Formula	System	Method	Remark	Result
bismuth(0001)–calcium oxide (110) interface	-	r2SCAN+rVV10 with HSE06 band edges	-	barrier height Φ_Bn 2.32 eV
NiSi(010) film on Si(001) substrate, Zr on the Ni site at the interface	impurity sheet density 1.69×10¹⁴ cm⁻²	r²SCAN	another sort of site lies lower; a nearly equal site gives another shift; a lone dopant may differ; an idealized interface; this method failed its lab check	energy change on moving from the main interface site to an interstitial site in the bulk of silicon 3.02 eV; site energy when replacing nickel in the second atomic layer of NiSi, with the main interface site taken as zero 0.02 eV; solute energy measured from the principal interface site (substitutional for Ni, third NiSi atomic plane) 0.00 eV; solute energy measured from the principal interface site (substitutional for Si, third NiSi atomic plane) -0.39 eV; dopant energy on the Ni sublattice deep inside NiSi, relative to the primary interface site 1.72 eV; dopant energy on the Si sublattice deep inside NiSi, relative to the primary interface site 0.64 eV